Simulation summary

- Ni₂O₈PSb [Imm2, orthorhombic]: PBEsol volume 9.4 Å³/atom